First-principles data

According to DFT (r2SCAN), Ni2Ag3Al3 (P4mm) has a N(E) within ~0.2 eV of E_F of 0.356 states/eV per atom.